First-principles data

1. K3Na6As2P (space group Immm, No. 71): PBEsol heat of formation -0.33 eV atom⁻¹
2. Al2NP (space group P3m1, No. 156): PBEsol heat of formation -0.71 eV atom⁻¹
3. Zr3Sc3Ru2Pt4 (space group I4/mmm, No. 139): rev-vdW-DF2 (remark: doubtful: it includes the strain energy of another functional's geometry) heat of formation -0.97 eV atom⁻¹
4. Na3Cl2Br (space group P-3m1, No. 164): PBEsol heat of formation -1.80 eV atom⁻¹
5. MgZnSn (space group F-43m): r²SCAN heat of formation -0.12 eV atom⁻¹
6. YAl2CNO (space group R-3m, No. 166): PBEsol heat of formation -1.58 eV atom⁻¹
7. Pb2CdSnSe4 (space group R-3m, No. 166): PET-OMat-S (machine-learned potential) heat of formation -0.51 eV atom⁻¹
8. Cu2ZnGeS2Se2 (space group Fmm2, No. 42): r²SCAN heat of formation -0.50 eV atom⁻¹
9. AgCuSb (space group F-43m, No. 216): r²SCAN heat of formation 0.04 eV atom⁻¹
10. LaSc3 (space group P-6m2, No. 187): HSE06 heat of formation 0.07 eV atom⁻¹
11. bismuth oxysulfide (space group P-3m1, No. 164): MACE-MPA-0 (machine-learned potential) heat of formation -1.09 eV atom⁻¹
12. NiAu4Ag (space group P4/mmm, No. 123): r2SCAN+rVV10 heat of formation 0.01 eV atom⁻¹
13. Sc4S4TeSe (space group Imm2): PBEsol heat of formation -1.44 eV atom⁻¹
14. CaMgIn (space group I4/mmm, No. 139): HSE06 (remark: doubtful: it includes the strain energy of another functional's geometry) heat of formation -0.31 eV atom⁻¹
15. LiAlS2 (space group P-4m2): PBEsol heat of formation -1.26 eV atom⁻¹
16. Ca2RuZn3 (space group R-3m, No. 166): PET-MAD-S 1.6 (machine-learned potential) heat of formation -0.29 eV atom⁻¹